First-principles data

| formula | case | method | remark | ¹⁷O isotropic hfcc [MHz] | ¹⁷O hyperfine coupling Axx (smallest-magnitude principal value) [MHz] | intermediate-magnitude principal value of the ¹⁷O hyperfine tensor [MHz] | principal value of A(¹⁷O) with the largest magnitude [MHz] |
|---|---|---|---|---|---|---|---|
| amorphous InGaZnO4 of low density (5.24 g/cm³) | O atom (neighbours Ga at 1.79 Å (which has 4 O), Ga at 1.92 Å (5 O), In at 2.23 Å (4 O); 3.41 Å from the defect) at an O vacancy with one H 3.9 Å away (charge 0; as H on metal; the missing O was bonded to 1 In, 2 Ga and 1 Zn; the metals nearest to the vacant site are In at 2.0 Å, Zn at 2.3 Å, Zn at 2.4 Å, In at 2.6 Å and Zn at 3.5 Å) | DFT-r2SCAN | not checked against measurements; a learned potential made the glass; it may ionize in a larger cell; this form is never the stable one in HSE06 | -41.0 | -34.3 | -34.6 | -54.1 |